Simulation summary

crystal, space group, case, experiment, theory, remark, result
FeNi3Si2, P-3m1, same cell size and shape as PdNi3Si2, -, PBEsol, -, magnetization M 0.3 μB per atom
W3NbS8, P-6m2, -, -, PBEsol, -, density of states within about 0.4 eV of the Fermi energy 0.183 states/eV per atom
BaLaBiCl8, C2, -1% axial strain in the [010] direction, -, HSE06@PBE, -, calculated min. direct gap 4.505 eV
TiWTe8, P422, -, -, MACE-MPA-0 (machine-learned potential), -, c44 17.94 GPa
CaZrPt6B, P4mm, -, -, PET-OMat-S (machine-learned potential), -, lowest Γ-point phonon frequency excluding acoustic modes (imaginary reported as negative) 56.81 cm-1
Nb2CN, Pm, -3% biaxial strain in the (100) plane, -, PBEsol, -, density of states within about 0.4 eV of the Fermi energy 0.382 states/eV per atom; E_strained − E_unstrained 38.29 meV atom⁻¹; average in-plane stress (tensile positive) -19.99 GPa
tetragonal BiOCl, P4/nmm, -, "smallest direct gap = 3.5 eV (298 K, optical absorption)", PBE+D3(BJ), -, calculated min. direct gap 2.949 eV
SnSi5C6, C2, +1.6% (100) biaxial strain, -, PBEsol, -, V/N 11 Å³/atom
Y3Sc2InN6, P2/m, +0.75% axial strain in the [100] direction, -, PBE, -, me* 0.26 m0
Cd2ZnCl6, -, "sheet, +1.2% biaxial strain in its plane", -, HSE06, -, calculated min. direct gap 5.792 eV
Ti2SnO6, C222, -, -, PBEsol, -, cell parameter a 5.736 Å; unit-cell parameter b 10.24 Å; cell length c 6.388 Å; density ρ 2.748 g/cm3; average distance from each atom to its closest neighbor 1.816 Å
Al3P2As, P3m1, "+1.5% [0001] uniaxial strain, lateral dimensions fixed", -, PBEsol, without LO-TO splitting, maximum zone-center phonon frequency (no LO-TO splitting) 423 cm-1